Calculated properties

Calculations on GdAgGe (space group P-62m) with r2SCAN yield an average QTAIM atomic volume of Gd of 18.3 Å³, an average QTAIM atomic volume of Ag of 21.2 Å³ and an average QTAIM atomic volume of Ge of 23.9 Å³.

Calculations on orthorhombic Au2SnTe3 (space group Imm2, No. 44) with r2SCAN+rVV10 yield a DOS at the Fermi level (SOC included) of 0.16 per eV per atom.

Calculations on rhombohedral ordered K0.2Na0.8Cl (space group R-3m, No. 166) with r2SCAN yield an average volume per atom of 24 A^3/atom.

With r2SCAN, we obtain for Ra3SeO6 (space group R-3) an electron effective mass m* of 0.39 m_e.

With r2SCAN+rVV10, we obtain for Cu2Sb2S5 (space group C2/m) a Vzz(Cu) of 6.10 ×10²¹ V/m², an electric field gradient asymmetry η at the copper nucleus of 0.89, an absolute value of the nuclear quadrupole coupling constant of copper of 32.4 MHz, a highest ν_NQR(Cu) of 18.2 MHz, a Vzz(Sb) of -20.3 ×10²¹ V/m² and an electric field gradient asymmetry η at the antimony nucleus of 0.03.

Calculations on Zr3NiRhPdAl3 (space group P-6) with r2SCAN yield a computed band-gap energy of 0.0 eV.

With r2SCAN, we obtain for tetragonal Sc3TaIr4 (space group I4/mmm, No. 139) an average Bader charge of Sc of 1.63 e, an average Bader charge of Ta of 1.55 e and an average Bader charge of Ir of -1.61 e.

With r2SCAN+rVV10, we obtain for monoclinic SrBrCl (space group P2_1/m, No. 11) a Vzz(Sr) of 1.55 ×10²¹ V/m², an electric field gradient asymmetry η at the strontium nucleus of 0.13, an absolute value of the nuclear quadrupole coupling constant of strontium of 11.5 MHz, a highest ν_NQR(Sr) of 1.91 MHz, a Vzz(Br) of 1.86 ×10²¹ V/m² and an electric field gradient asymmetry η at the bromine nucleus of 0.29.

Calculations on Ca2SeCl2 (space group R-3m) with r2SCAN+rVV10 yield an electron effective mass m* of 0.77 m_e.

With r2SCAN+rVV10, we obtain for tetragonal C7H8N2 (space group I-4, No. 82) a hole effective mass along the c axis of 13 m_e.

Calculations on ScZrTi2N4 (space group P2/m) with r2SCAN yield an interband ε2 at 0.5 eV of 56, an interband ε2 at 0.75 eV of 26, an interband ε2 at 1 eV of 10, an interband ε2 at 1.25 eV of 5.3, an interband ε2 at 1.5 eV of 3.4 and an interband ε2 at 2 eV of 2.3.

Calculations on rhombohedral Sc3Fe7Co2 (space group R-3m, No. 166) with r2SCAN yield a magnetisation μ0M of 1.22 T and a spin polarization P at the Fermi energy of -48 %.